{"compound": "Ba4Se3Te", "space_group": "I4/mmm", "system": "ε_[110] = +1%, uniaxial", "method": "r2SCAN+D3(BJ)", "V/N [Å3/atom]": 38.1}
{"compound": "Cd2Hg3S3Se2", "space_group": "Imm2", "system": "-2.4% biaxial strain parallel to (001)", "method": "DFT-HSE06", "V/N [Å3/atom]": 26.7}